## SnGeSi2O8 (Pmmm)
PBE+D3 results
formation energy from the elements: -1.99 eV/atom

## C3Ge3NbSi5 (P3m1)
WC results
remark: doubtful: it includes the strain energy of another functional's geometry
formation energy from the elements: 0.32 eV/atom

## Al2LuO6Y (I-42m)
SevenNet-0+D3(BJ) (machine-learned potential) results
formation energy from the elements: -3.42 eV/atom

## AlFeMnNi (F-43m)
PBE results
remark: doubtful: it includes the strain energy of another functional's geometry
formation energy from the elements: -0.26 eV/atom

## NbS6SnZr (P3m1)
PBE results
formation energy from the elements: -0.73 eV/atom

## IrPt7Si8 (Pm)
r²SCAN+rVV10 results
remark: doubtful: it includes the strain energy of another functional's geometry
formation energy from the elements: -0.72 eV/atom

## Br5Cr2 (C2/c)
WC results
remark: doubtful: it includes the strain energy of another functional's geometry
formation energy from the elements: -0.68 eV/atom

## GaTe (gallium(II) telluride) (R3m)
LDA results
formation energy from the elements: -0.31 eV/atom
experimental value: GaTe (C2/m): formation enthalpy -78.8 kJ/mol (298 K, calorimetry)

## Au6Ge2Ni7 (Fd-3m)
PBE results
formation energy from the elements: 0.02 eV/atom

## rocksalt germanium(II) sulfide (Fm-3m)
LDA results
formation energy from the elements: -0.37 eV/atom
experimental value: GeS (orthorhombic, Pnma): formation enthalpy -69 kJ/mol

## Ti4VAl2B3 (R-3m)
PBE results
formation energy from the elements: -0.37 eV/atom

## PbSiAs2 (R3m)
PET-OMat-S (machine-learned potential) results
remark: doubtful: it includes the strain energy of another functional's geometry
formation energy from the elements: 0.09 eV/atom

## HgMgS2 (P3m1)
PBEsol results
formation energy from the elements: -0.79 eV/atom

## Ni2Ge (dinickel germanide) (Pnma)
PBEsol results
formation energy from the elements: -0.37 eV/atom
experimental value: formation enthalpy -26.3 kcal/mol, or -0.38 eV/atom (298 K)

## CInMn3 (Pm-3m), FM
r²SCAN results
remark: doubtful: it includes the strain energy of another functional's geometry
formation energy from the elements: 0.00 eV/atom

## filled skutterudite As12Fe4La (Im-3)
PBE results
formation energy from the elements: -0.38 eV/atom

## Ta3Nb3Si2 (R32)
LDA results
remark: doubtful: it includes the strain energy of another functional's geometry
formation energy from the elements: -0.35 eV/atom

## Al4NP2Sb (Pmm2)
PET-OMAD-S (machine-learned potential) results
formation energy from the elements: -0.50 eV/atom

## Au4BiIn (P-6m2)
PET-OMat-S (machine-learned potential) results
formation energy from the elements: 0.01 eV/atom

## Ta2O5 (tantalum(V) oxide) (C2/m)
PBE results
formation energy from the elements: -2.75 eV/atom
experimental value: Ta2O5 (phase not stated): formation enthalpy -489 kcal/mol, or -3.029 eV/atom (298 K)

## Sc3InGa2N6 (C2)
r²SCAN results
formation energy from the elements: -1.10 eV/atom

## Co4MoTi (F-43m)
LDA results
remark: doubtful: it includes the strain energy of another functional's geometry
formation energy from the elements: -0.11 eV/atom

## CoMg2 (P-3m1)
PET-OMat-S (machine-learned potential) results
formation energy from the elements: 0.24 eV/atom

## Ga4SeTe5 (Cm)
rev-vdW-DF2 results
formation energy from the elements: -0.18 eV/atom